DFT results

compound  symmetry  method  electron band mass [mₑ]
YScInN3  Cm, No. 8  DFT-LDA  0.35